[BEEF-vdW] Al2Cu2PtRhTi2 (space group P-4m2, no. 115), Ga incorporated on the Pt sublattice, 1 in 4 (remark: doubtful: it includes the strain energy of another functional's geometry): substitution energy = 1.67 eV
[r2SCAN] Al8C3N4 (space group R-3m), O substituting for N (site 2 of 2), 1 in 12 (remark: doubtful): substitution energy = -0.61 eV
[HSE06] Al3In4P3As4 (space group Cm, no. 8), Ge incorporated on the Al sublattice (site 2 of 3), 1 in 9: substitution energy = 2.06 eV
[OFR2] CsCl-type AlRu, Y incorporated on the Ru sublattice, 1 in 16: substitution energy = 1.49 eV
[PBEsol] CuSn2Sb3 (space group Cc), Ga substituting for Sn (site 2 of 2), 1 in 12: substitution energy = -0.29 eV
[LDA] AlB2-type MnB2 (space group P6/mmm, no. 191), Cu incorporated on the Mn sublattice, 1 in 8 (remark: doubtful: it includes the strain energy of another functional's geometry): substitution energy = 2.77 eV
[SCAN+rVV10] Bi2Sb2S3 (space group R-3m, no. 166), Pb incorporated on the Sb sublattice, 1 in 8: substitution energy = 0.47 eV
[BEEF-vdW] Ra2CuPoO6 (space group Fm-3m), Se substituting for Po, 1 in 4 (remark: doubtful: it includes the strain energy of another functional's geometry): substitution energy = 1.03 eV
[r2SCAN] Ga2In2PAs3 (space group P-4m2, no. 115), Cd incorporated on the Ga sublattice, 1 in 8: substitution energy = 1.11 eV
[r2SCAN] Sn3Pb5Te8 (space group Cmmm, no. 65), Ge incorporated on the Pb sublattice (site 3 of 3), 1 in 10 (remark: doubtful: the cells may differ in a second way, such as a distortion that only some of them made, so their differences needn't come from the stated change): substitution energy = 1.13 eV
[PET-OMat-S (machine-learned potential)] tetragonal TlS (space group I4/mcm), Cd substituting for Tl (4-fold site), 1 in 16: substitution energy = -0.30 eV
[r2SCAN] WBa2O3F4 (space group Cc, no. 9), Br incorporated on the F sublattice (site 3 of 4), 1 in 16 (remark: doubtful: the cell isn't fully relaxed): substitution energy = 3.01 eV